Simulation summary

We ran DFT (r2SCAN) on BaZn₅ (Cmcm) and found that its slope of ω(P) for the highest-energy phonon is 7.9 cm-1/GPa, its Gruneisen parameter of the highest phonon mode is 1.92, its γ_min for phonon modes with ω ≥ 50 cm-1 is 0.6 and its incompressibility is 57 GPa.
When fergusonite LuNbO₄ (C2/c) (absolute temperature 300 K) is calculated with DFT (r2SCAN), the phonon frequency below which 50% of the heat is carried is 66 cm^-1 and the phonon frequency below which 90% of the heat is carried is 309 cm^-1.